First-principles data

gas-phase dissociative ionization e⁻ + SiMeCl → SiCl⁺ + CH3 + 2 e⁻ | PBE0-D3(BJ)//ωB97X-D3(BJ) (remark: not checked against measurements) | thermodynamic threshold energy at 0 K: 10.49 eV
the gas-phase dissociative electron attachment e⁻ + SnH3(NEt2) → SnH2(NEt2)⁻ + H | r2SCAN-D4//ωB97X-D3(BJ) (remark: not checked against measurements) | thermodynamic threshold energy at 0 K: 1.04 eV
gas-phase dissociative electron attachment e⁻ + Mo(NtBu)Me2 → MoMe2⁻ + NtBu | r2SCAN-D4//ωB97X-D3(BJ) (remark: not checked against measurements; a ground state's spin is unsure) | thermodynamic threshold energy at 0 K: 3.98 eV
the gas-phase dissociative ionization e⁻ + Mo(CO)4(PMe3) → Mo(CO)3(PMe3)⁺ + CO + 2 e⁻ | ωB97M-V//ωB97X-D3(BJ) (remark: not checked against measurements; far from the other functionals) | thermodynamic threshold energy at 0 K: 8.35 eV
the gas-phase ion-pair formation e⁻ + MoI4 → MoI3⁺ + I⁻ + e⁻ | B2GP-PLYP-D3(BJ)//ωB97X-D3(BJ) (remark: not checked against measurements) | thermodynamic threshold energy at 0 K: 7.66 eV
the gas-phase dissociative ionization e⁻ + ZrCl(OH)3 → ZrCl(OH)2⁺ + OH + 2 e⁻ | B2GP-PLYP-D3(BJ)//ωB97X-D3(BJ) (remark: not checked against measurements) | thermodynamic threshold energy at 0 K: 12.29 eV
gas-phase dissociative electron attachment e⁻ + GaCl2(SMe) → GaCl2 + SMe⁻ | ωB97M-V//ωB97X-D3(BJ) (remark: not checked against measurements) | thermodynamic threshold energy at 0 K: 1.44 eV
the gas-phase ion-pair formation e⁻ + EtC≡CEt → CH3CH2CC⁻ + C2H5⁺ + e⁻, parent molecule: 3-hexyne | PBE0-D3(BJ)//ωB97X-D3(BJ) (remark: not checked against measurements) | thermodynamic threshold energy at 0 K: 10.74 eV
gas-phase dissociative ionization e⁻ + TeH(OEt) → Te(OEt) + H⁺ + 2 e⁻ | B2GP-PLYP-D3(BJ)//ωB97X-D3(BJ) (remark: not checked against measurements) | thermodynamic threshold energy at 0 K: 16.11 eV
gas-phase dissociative ionization e⁻ + SbH2(NHMe) → SbH(NHMe)⁺ + H + 2 e⁻ | r2SCAN-D4//ωB97X-D3(BJ) (remark: not checked against measurements) | thermodynamic threshold energy at 0 K: 9.58 eV
gas-phase dissociative ionization e⁻ + V(OMe) → V⁺ + OCH3 + 2 e⁻ | ωB97M-V//ωB97X-D3(BJ) (remark: not checked against measurements; unsure, as CCSD(T) disagrees) | thermodynamic threshold energy at 0 K: 10.33 eV
gas-phase dissociative electron attachment e⁻ + MoCpF → MoCp + F⁻ | ωB97M-V//ωB97X-D3(BJ) (remark: not checked against measurements) | thermodynamic threshold energy at 0 K: 3.17 eV
the gas-phase dissociative electron attachment e⁻ + H2CS → CH2⁻ + S | r2SCAN-D4//ωB97X-D3(BJ) (remark: not checked against measurements) | thermodynamic threshold energy at 0 K: 4.80 eV
gas-phase dissociative ionization e⁻ + ZnMe(CH2tBu) → Zn(CH2tBu)⁺ + CH3 + 2 e⁻ | B2GP-PLYP-D3(BJ)//ωB97X-D3(BJ) (remark: not checked against measurements) | thermodynamic threshold energy at 0 K: 9.69 eV
gas-phase dissociative electron attachment e⁻ + MoO2Cl2(SMe2) → MoOCl2(SMe2) + O⁻ | PBE0-D3(BJ)//ωB97X-D3(BJ) (remark: not checked against measurements; a ground state's spin is unsure) | thermodynamic threshold energy at 0 K: 3.99 eV
the gas-phase ion-pair formation e⁻ + SiMeI3 → SiI3⁻ + CH3⁺ + e⁻ | r2SCAN-D4//ωB97X-D3(BJ) (remark: not checked against measurements) | thermodynamic threshold energy at 0 K: 10.39 eV